{"formula": "Ba₃Cu₂Zn₂P₄", "sg": "P3̄m1, No. 164", "xc": "r2SCAN", "R(450 nm) [%]": 36, "R(550 nm) [%]": 40, "R(633 nm) [%]": 40, "R(650 nm) [%]": 40}
{"formula": "LaRh₂Zn₂B", "sg": "P4/mmm, No. 123", "xc": "r2SCAN", "R(450 nm) [%]": 47, "R(550 nm) [%]": 48, "R(633 nm) [%]": 47, "R(650 nm) [%]": 46}
{"formula": "Hf₂PdSi₂", "sg": "P4/mbm, No. 127", "xc": "r2SCAN", "R(450 nm) [%]": 46, "R(550 nm) [%]": 46, "R(633 nm) [%]": 50, "R(650 nm) [%]": 51}
{"formula": "YTi₂Ni₉", "sg": "P4/mmm, No. 123", "xc": "r2SCAN", "R(450 nm) [%]": 64, "R(550 nm) [%]": 64, "R(633 nm) [%]": 64, "R(650 nm) [%]": 65}
{"formula": "CaLaCo4B4", "sg": "P4/mmm", "xc": "r2SCAN", "R(450 nm) [%]": 37, "R(550 nm) [%]": 42, "R(633 nm) [%]": 47, "R(650 nm) [%]": 48}
{"formula": "Ag₃In", "sg": "Pmmn, No. 59", "xc": "r2SCAN", "R(450 nm) [%]": 61, "R(550 nm) [%]": 63, "R(633 nm) [%]": 84, "R(650 nm) [%]": 85}
{"formula": "NiRhZn4", "sg": "C2/m", "xc": "r2SCAN", "R(450 nm) [%]": 44, "R(550 nm) [%]": 55, "R(633 nm) [%]": 59, "R(650 nm) [%]": 60}
{"formula": "Ti₅WGa₄", "sg": "P4/mmm, No. 123", "xc": "r2SCAN", "R(450 nm) [%]": 51, "R(550 nm) [%]": 53, "R(633 nm) [%]": 56, "R(650 nm) [%]": 56}
{"formula": "ScPd₂Al₄", "sg": "Pnma, No. 62", "xc": "r2SCAN", "R(450 nm) [%]": 51, "R(550 nm) [%]": 50, "R(633 nm) [%]": 53, "R(650 nm) [%]": 54}
{"formula": "Zr₂P₃S", "sg": "P4mm, No. 99", "xc": "r2SCAN", "R(450 nm) [%]": 50, "R(550 nm) [%]": 54, "R(633 nm) [%]": 52, "R(650 nm) [%]": 51}
{"formula": "Au2ZrGa", "sg": "Fm-3m", "xc": "r2SCAN", "R(450 nm) [%]": 52, "R(550 nm) [%]": 60, "R(633 nm) [%]": 66, "R(650 nm) [%]": 67}
{"formula": "Sc₂ZrN₂", "sg": "R3̄m, No. 166", "xc": "r2SCAN", "R(450 nm) [%]": 46, "R(550 nm) [%]": 51, "R(633 nm) [%]": 54, "R(650 nm) [%]": 56}